First-principles data

Crystal; Space group; Theory; Result
Ac3Al4Si6; P-3m1; r2SCAN; "ħω_p (intraband, unscreened) 3.90 eV; lowest principal unscreened plasma frequency 0.99 eV; lowest plasmon energy ħω_pl 13.70 eV; solar absorptance at zero transmittance 48 %; T_vis of a 10 nm film 29 %; hyperbolic spectral bandwidth Δ(ħω) 0.12 eV"
Ni8Sb; I4/mmm; r2SCAN; "ħω_p (intraband, unscreened) 4.67 eV; lowest principal unscreened plasma frequency 4.60 eV; lowest plasmon energy ħω_pl 16.09 eV; Q_LSP (−ε′/ε″) at 633 nm 0.58; solar absorptance at zero transmittance 31 %; T_vis of a 10 nm film 24 %"